DFT results

Task: estimate the r2SCAN result for TaRhPt (space group Imm2).
Answer: energy of formation -0.66 eV per atom

Task: estimate the PBE result for V5Pd (space group P6322).
Answer: energy of formation 0.12 eV per atom

Task: estimate the PBE result for V6BeSn (space group Pm-3).
Answer: energy of formation 0.04 eV per atom

Q: What does PBE give for PdCl2 (space group P4/mmm)?
A: The energy of formation is -0.46 eV per atom.
Measurements on PdCl2 (phase not stated) find a formation enthalpy of -172 kJ/mol.

Task: estimate the r2SCAN result for Sr2Pd2Al (space group I4/mmm).
Answer: energy of formation -0.42 eV per atom

Q: What does r2SCAN+rVV10 give for K2PdBr6 (space group Fm-3m)?
A: The energy of formation is -1.11 eV per atom.

Q: What does r2SCAN+U give for WReF8 (space group Cmmm)?
A: The energy of formation is -2.38 eV per atom.

Q: What does r2SCAN+rVV10 give for CuTeCl (space group C2)?
A: The energy of formation is -0.41 eV per atom.

Q: What does r2SCAN+rVV10 give for CdCl2 (space group P63mc)?
A: The energy of formation is -1.43 eV per atom.
Experiment gives CdCl2 (R-3m) a formation enthalpy of -389 kJ/mol (298 K).

Q: What does PBE give for Li4MgBi2 (space group I212121)?
A: The energy of formation is -0.48 eV per atom.

Task: estimate the r2SCAN result for Ti2WNi (space group Fm-3m).
Answer: energy of formation -0.15 eV per atom

Q: What does r2SCAN give for CdB2O4 (space group I-4)?
A: The energy of formation is -2.21 eV per atom.

Q: What does r2SCAN give for Ba2BC2N2(CN) (space group P21/m)?
A: The energy of formation is -0.48 eV per atom.

Q: What does r2SCAN give for Mo3S4 (space group Fmm2) (spin-paired calculation)?
A: The energy of formation is -0.71 eV per atom.

Q: What does rev-vdW-DF2 give for YCl2F (space group P63/mmc)?
A: The energy of formation is -3.08 eV per atom.

Q: What does r2SCAN give for TiPd2Al3 (space group P4/mmm)?
A: The energy of formation is -0.75 eV per atom.

Q: What does r2SCAN give for La5Fe2B6 (space group R-3m)?
A: The energy of formation is -0.34 eV per atom.

Task: estimate the PBE result for Zn2GeS4 (space group I-42m).
Answer: energy of formation -0.60 eV per atom

Q: What does r2SCAN give for Heusler ScNi2Sn?
A: The energy of formation is -0.53 eV per atom.

Task: estimate the r2SCAN result for CoB2O4 (space group I-4).
Answer: energy of formation -2.14 eV per atom

Task: estimate the r2SCAN result for NiMn2Se3 (space group P63/mcm).
Answer: energy of formation -0.67 eV per atom

Task: estimate the r2SCAN result for Ti3NbO8 (space group P2/m).
Answer: energy of formation -3.18 eV per atom

Q: What does r2SCAN give for LaCo2GeC (space group Cmcm)?
A: The energy of formation is -0.32 eV per atom.

Task: estimate the r2SCAN+rVV10 result for BaMgTe2 (space group Pnma).
Answer: energy of formation -1.55 eV per atom

Task: estimate the PBE result for PtSnS (space group Pmn21).
Answer: energy of formation -0.55 eV per atom

Task: estimate the r2SCAN+rVV10 result for P (space group Im-3m).
Answer: energy of formation 0.85 eV per atom
As measured, P (red) has a formation enthalpy of -0.187 eV/atom (298 K).

Q: What does r2SCAN+rVV10 give for Sr2CoRuO6 (space group C2/m)?
A: The energy of formation is -2.14 eV per atom.

Task: estimate the r2SCAN+rVV10 result for CaNiGa2 (space group Cmcm).
Answer: energy of formation -0.53 eV per atom

Task: estimate the rev-vdW-DF2 result for AgAuBr4 (space group P2/c).
Answer: energy of formation -0.20 eV per atom

Task: estimate the HSE06+D3 result for CsTlO2 (space group C2/c).
Answer: energy of formation -0.99 eV per atom

Q: What does r2SCAN+U give for CrIr2O6 (space group P42/mnm)?
A: The energy of formation is -1.42 eV per atom.

Q: What does r2SCAN give for BaNi2Ge2 (space group I4/mmm)?
A: The energy of formation is -0.49 eV per atom.